{"compound": "Mo atom migration along the coincidence-matched Ir(111)/TiN(111) heterointerface with Ti-terminated TiN", "system": "coincidence-site match of 16:13 surface cells, θ = 13.9°, TiN strain 0.8%, 0.8%", "method": "RPBE", "remark": "the same calculation in r2SCAN missed its lab check; an idealized interface; metastable, as the host can rebuild around the defect", "energy barrier for migration along [-101] of the pair formed by Mo on an Ir site and an Ir vacancy [eV]": 2.74, "energy barrier for migration along [1-21] of the pair formed by Mo on an Ir site and an Ir vacancy [eV]": 2.74}